Simulation summary

Rb3AmF8 (space group I4/mmm) / HSE / calculated E_g: 2.5 eV
monoclinic Fe₂ZnBa₂F₁₄ (space group Pc) / HSE / calculated E_g: 1.9 eV
monoclinic Pu₂UNa₂S₆ (space group C2/m) / r2SCAN+rVV10 / electron m* (∥ a): 5.5 m_e / electron effective mass along [010]: 6.1 m_e
Ca2Ir2Cu (space group Immm) / r²SCAN / electronic density of states at the Fermi level N(E_F): 0.34 per eV per atom